First-principles data

LaCrTiO₆ (lanthanum chromium titanium oxide) [P3̄1c, trigonal]
functional: HSE06
calculated direct gap Eg^dir: 2.00 eV

RbPbIF2 [Cmcm]
functional: HSE06
calculated direct gap Eg^dir: 4.33 eV
calculated band gap in the presence of spin-orbit coupling: 3.66 eV
calculated minimum direct band gap with spin-orbit coupling: 3.66 eV

Ba₄KB₃N₆ [Im3̄m, cubic]
functional: HSE06
calculated direct gap Eg^dir: 3.67 eV
calculated band gap in the presence of spin-orbit coupling: 3.04 eV

Bi₃Se₄Br [C2/m, monoclinic]
functional: HSE06
calculated direct gap Eg^dir: 1.60 eV
calculated band gap in the presence of spin-orbit coupling: 1.01 eV
calculated minimum direct band gap with spin-orbit coupling: 1.04 eV

Sr₂SiTe₂S₂ [P2₁/m, monoclinic]
functional: HSE06
calculated direct gap Eg^dir: 2.12 eV
calculated band gap in the presence of spin-orbit coupling: 1.62 eV
calculated minimum direct band gap with spin-orbit coupling: 2.04 eV

CrCs₂Se₂S [C2/c, monoclinic]
functional: HSE06
calculated direct gap Eg^dir: 0.82 eV

CsInI₄ (cesium indium iodide) [P2₁/c, monoclinic]
functional: r²SCAN+rVV10
calculated direct gap Eg^dir: 2.56 eV
calculated band gap in the presence of spin-orbit coupling: 2.42 eV

RbGa(SeO4)2 [C2/m]
functional: HSE06
calculated direct gap Eg^dir: 5.17 eV
calculated band gap in the presence of spin-orbit coupling: 5.06 eV

AcI2Cl [Cmcm]
functional: HSE06
calculated direct gap Eg^dir: 4.08 eV
calculated band gap in the presence of spin-orbit coupling: 3.84 eV
calculated minimum direct band gap with spin-orbit coupling: 3.86 eV

PaHfMoO₆ (protactinium hafnium molybdenum oxide) [P3̄1c, trigonal]
functional: HSE06
calculated direct gap Eg^dir: 3.12 eV

PBr7 [Pnma]
functional: HSE06
calculated direct gap Eg^dir: 2.41 eV
calculated band gap in the presence of spin-orbit coupling: 2.33 eV

Er2GeCl2 [P-3m1]
functional: HSE06
remark: 4f levels left out
calculated direct gap Eg^dir: 0.94 eV